Calculated properties

Formula & Symmetry & System & Functional & Remark & Result & measured \\
\hline
Zr₄FeAg intermetallic & P4/mcc & (101) facet, 8.4 Å slab & HSE06 & - & DOS within ~0.2 eV of EF 0.733 states/eV per atom & - \\
CaCuBi intermetallic & P6̄2m & (101̄0) facet, 12.4 Å slab & r2SCAN+D3(BJ)-ATM & - & vacuum work function 2.47 eV & - \\
potassium indium chloride K₂InCl₃ & Immm & - & LDA & - & cell volume per atom 28.7 Å^3/atom & - \\
magnesium selenide & P4₂/mnm & substitutional As on the Se site, site fraction 1/16 & HISS & doubtful & calculated largest energy gap near the Fermi level 1.915 eV & undoped MgSe (zinc blende, F-43m): band gap = 4.05 eV (300 K) \\
titanium niobium silicide Ti₂NbSi₂ & P4/mbm & substitutional Zr on the Ti site, site fraction 1/12 & PBEsol & - & ΔE_sub 0.02 eV & - \\
calcium silver fluoride Ca₃Ag₂F₈ & P2/m & (100) facet, 13.3 Å slab & HSE06 & doubtful: the cell may not be fully relaxed & E_surf 0.25 J/m^2 & - \\
FeAuSb4 & P21/c & (001) surface, 12.9 Å film & r2SCAN & - & vacuum work function 4.23 eV & - \\
TiNb intermetallic & P4/mmm & (110) facet, 7.2 Å slab & HSE12 & - & calculated energy gap 0.00 eV & - \\